At the MGGAC level, BeCd3Te4 (P3m1) shows a calculated smallest direct gap of 2.375 eV.
According to WC, Sc₂C (P3̄m1) (under biaxial strain of -1% in the (0001) plane) has a lowest optical phonon at the zone centre (negative if imaginary) of 211.7 cm⁻¹.
At the PET-OMat-S+D3(BJ) (machine-learned potential) level, VTlK₂Se₄ (I4̄2m) (under uniaxial strain of -2% in the [001] direction) shows a lowest optical phonon at the zone centre (negative if imaginary) of 39.67 cm⁻¹.
At the OFR2 level, Sr2LaHfO6 (C2/m) shows a density of states within about 0.4 eV of the Fermi level of 0.942 states/eV per atom.
According to r²SCAN, Al₄InP₄As (R3m) has a formation energy of -0.63 eV/atom.
According to PET-OMat-S+D3(BJ) (machine-learned potential), HfSSe (P3m1) has a lowest optical phonon at the zone centre (negative if imaginary) of 17.90 cm⁻¹.
At the PBEsol+D3(BJ) level, Mg4ZnS2SeTe2 (Cm) shows a formation energy of -0.98 eV/atom.
At the r²SCAN level, Al₂TaW₅ (P4̄m2) shows a resistivity at 300 K of 28.2 μΩ cm.